Calculated properties

Q: What does LAK give for L10 PdAu (P4/mmm)?
A: The density of states within about 0.4 eV of the Fermi level is 0.573 states/eV per atom.

Q: What does HSE06@PBE give for a sheet of InGaS2 (on the lattice of InGaSe2) (remark: doubtful)?
A: The electron affinity is 4.70 eV.

Task: estimate the PBEsol result for RhCo11 (Pmm2) (at 15 GPa).
Answer: theoretical band gap 0.00 eV

Q: What does MACE-MPA-0 (machine-learned potential) give for ordered Ta0.2Nb0.8P (C2/m, monoclinic)?
A: The lowest optical phonon at the zone centre (negative if imaginary) is -123.5 cm⁻¹.

Task: estimate the PET-MAD-S 1.6 (machine-learned potential) result for ordered InTe0.5S0.5 (Cm, monoclinic).
Answer: transverse speed of sound in a polycrystal 1.715 km/s and elastic Debye temperature 183.9 K

Task: estimate the HSE06@PBE result for the zirconium tungsten oxide ZrWO5 (I4mm, tetragonal).
Answer: theoretical band gap 3.20 eV

Task: estimate the MACE-MPA-0 (machine-learned potential) result for Ni2PCl (P-4m2, tetragonal) (+3% biaxial strain in (001), no Poisson relaxation) (remark: without LO-TO splitting).
Answer: top optical phonon 359 cm-1

Q: What does PET-OMAD-S (machine-learned potential) give for fluorite-type NiSi2 (uniaxially strained by -1% along [111]) (remark: without LO-TO splitting)?
A: The top optical phonon is 326 cm-1.

Task: estimate the PBEsol result for CuAu-type In0.5Ga0.5P.
Answer: theoretical band gap 0.92 eV
Measurements on In0.5Ga0.5P (phase not stated) find a band gap of 1.83 eV (p-type layer in tandem cell).

Q: What does vdW-DF give for the silver scandium oxide AgScO2 (I4_1/amd, tetragonal)?
A: The hole mass (harmonic mean over directions) is 1.449 m_e.

Q: What does LDA give for the Ba-Gd compound BaGd (Pm-3m, cubic) ((001)-plane biaxial strain: -1%)?
A: The mean Fermi velocity is 1.355 10⁵ m/s, the largest spin moment on one atom is 6.838 μB, the energy relative to the unstrained cell is -0.549 meV/atom and the mean in-plane stress, positive in tension is 0.278 GPa.

Q: What does SevenNet-0 (machine-learned potential) give for the gold germanide AuGe2 (Fm-3m, cubic)?
A: The shear modulus (Hill average) is 1.98 GPa, the Young's modulus (Hill average) is 5.89 GPa, the elastic constant C11 is 73.35 GPa, the elastic constant C12 is 71.73 GPa, the elastic constant C44 is 3.55 GPa and the Poisson's ratio (Hill average) is 0.486.

Q: What does EAM (force field) give for the Fe-Pt-Ni compound Fe6PtNi (P4/mmm, tetragonal) (remark: doubtful: it relaxed to a cell whose proportions differ from the given one's by over 8%; without LO-TO splitting)?
A: The top optical phonon is 321 cm-1.

Q: What does PBEsol give for Al2AsP (R3m)?
A: The volume is 21.7 Å³/atom.

Q: What does MACE-MPA-0 (machine-learned potential) give for the lithium tantalum osmium oxide Li2TaOsO6 (R3, rhombohedral)?
A: The lowest optical phonon at the zone centre (negative if imaginary) is 144.3 cm⁻¹.

Q: What does PBEsol give for rutile TiO2 (P4_2/mnm, tetragonal)?
A: The elastic constant C33 is 497.9 GPa, the elastic constant C44 is 118.7 GPa and the Poisson's ratio (Hill average) is 0.292.
As measured, TiO2 (P42/mnm) has a C33 of 483.95 GPa (rutile, single crystal, 298 K), a C44 of 125 GPa (rutile, single crystal, 293 K) and a Poisson's ratio of 0.278 (rutile, single crystal, 298 K, Hill average from single-crystal constants, ultrasonic pulse).

Q: What does r2SCAN give for ordered Co2Ge0.5Si0.5 (P-6m2, hexagonal)?
A: The energy of formation is -0.06 eV/atom.

Task: estimate the HSE06@PBE result for ordered Sn0.5Ge0.5O2 (Cmmm, orthorhombic) (under uniaxial strain of +3% in the [001] direction, other dimensions fixed).
Answer: theoretical smallest direct gap 1.896 eV

Task: estimate the PET-OMAD-S (machine-learned potential) result for BaPbPI (Pmm2, orthorhombic).
Answer: energy of formation -0.63 eV/atom

Task: estimate the r2SCAN+rVV10 result for Ga2Ge4O11 (P-1, triclinic).
Answer: theoretical band gap 2.58 eV

Task: estimate the GFN1-xTB (tight binding) result for Al4P2AsSb (Pmm2, orthorhombic).
Answer: bulk modulus 70 GPa

Q: What does PBE give for a 2D form of ordered W0.5Mo0.5Te2 (+2.4% in-plane biaxial strain)?
A: The energy relative to the unstrained cell is 12.86 meV/atom and the mean in-plane stress, positive in tension is 2.269 N/m.

Q: What does PBEsol give for InB3Al2N6 (Cm, monoclinic) (remark: doubtful)?
A: The hole mass (harmonic mean over directions) is 0.995 m_e.

Q: What does rev-vdW-DF2 give for ordered InSe0.5S0.5 (P-6m2, hexagonal) ((0001)-plane biaxial strain: -1%)?
A: The hole mass (harmonic mean over directions) is 0.186 m_e, the energy relative to the unstrained cell is 1.431 meV/atom and the mean in-plane stress, positive in tension is -0.807 GPa.